Within r²SCAN+U, a (110) slab of barium cobalt vanadate (#142) (top layer half a plane of Ba2Co2, then 2 O, from the bulk band edges) is found to have an E_vac − E_CBM of 2.59 eV.

Within HSE06, a (100) slab of Zn2Ge3O8 (#212) (top layer half a plane of Zn, then Ge3O8, 2 Zn, Ge3O8, 2 Zn, Ge3O8, 2 Zn and Ge3O8, from the bulk band edges) is found to have an E_vac − E_CBM of 3.78 eV.

A (110) slab of Ag2FeGeSe4 (#31) (top layer Fe, then Se, from the bulk band edges) was studied in r2SCAN, where its E_vac − E_CBM equals 4.66 eV.

Within HSE06, the (10-10) surface of LaSiBO5 (P31) (ending in O over O, LaSi (out of LaSiO) and O, from the bulk band edges) is found to have an E_vac − E_CBM of 1.11 eV.

Within r²SCAN+U, a (10-10) slab of YCrTeO6 (#163) (top layer Cr (out of CrTe), then half a plane of O, half a plane of O, Te (out of CrTe) and Y2O4, from the bulk band edges) is found to have an E_vac − E_CBM of 2.62 eV.

A (010) slab of C16H14CaN2O4 (#15) (top layer 2 O, then 2 H and 2 H, from the bulk band edges) was studied in r²SCAN+rVV10, where its E_vac − E_CBM equals 3.58 eV.

The (102) surface of ZnBeSi2N4 (I-4) (ending in ZnBeSi2N3 over N, from the bulk band edges) was studied in r2SCAN, where its E_vac − E_CBM equals 2.56 eV.

A (110) slab of Sr5Al2As6 (strontium aluminum arsenide) (#55) (top layer half a plane of Sr, then Al, from the bulk band edges) was studied in r²SCAN+rVV10, where its E_vac − E_CBM equals 2.78 eV.